Formula; Symmetry; System; Functional; Remark; net spin moment [μB/atom]
GdCuIn(10-10); P-62m; 12.8 Å film; DFT-PBEsol; -; 2.4
Li3NdBi2; P-3m1; -; PBEsol+SOC; -; 0.5
La2CoPtO6; P21/c; (010) surface, 8.7 Å film; DFT-r2SCAN; -; 0.4
GeTiTe3; R-3; sheet, 1 layer; DFT (LDA); -; 0.0
Cr2Cu2SbS6; C2/m; -; DFT (LDA); -; 0.5
IrCo2Ni; P-6m2; (11-20) surface, 7.8 Å film; r2SCAN+rVV10; -; 1.3
Heusler GdPd2In(110); -; 4.8 Å film; DFT-HSE06; -; 1.8
Al2Co2Ni2CuAg; Cmmm; -; TM; -; 0.2
UCoP2(100); P4/nmm; 3.6 Å film; DFT (LDA); -; 0.4
Fe3Co2Ni; P3m1; (11-20) surface, 6.1 Å film; DFT-PBEsol; not the ground state; 2.0
TiV3O8; Immm; -; WC; -; 0.2
ErSCl; Pmmn; sheet, 1 layer; rVV10; -; 1.0
MgSc2MnO6(11-20); R-3; 7.9 Å film; DFT-PBEsol; -; 0.3
CsCuF3(101); P4/mbm; 10.0 Å film; r2SCAN+D3(BJ); -; 0.2
FeTi2O5(001); Cmcm; 10.0 Å film; DFT-r2SCAN; -; 0.5
CrSeI; P2_1/m; -; DFT-HSE06; -; 1.0
Pd4NiPt; P1; -; DFT-HSE06; -; 0.5
brannerite UTi2O6(110); -; 6.8 Å film; DFT-PBEsol; -; 0.2
BaSr2Fe2O6; I4/mmm; -; DFT-r2SCAN; not the ground state; 0.9
BaAgVTe3(100); P2_1/m; 7.8 Å film; DFT-HSE06; -; 0.3
FeMn4CoPt4; Amm2; -; DFT-PBEsol; -; 1.6
SrFe2O6; P-31m; -; MGGAC; -; 0.7
PuOCl(100); P4/nmm; 9.8 Å film; HISS; -; 1.7
VTaO4(010); P2_1/c; 9.4 Å film; DFT-PBEsol; -; 0.3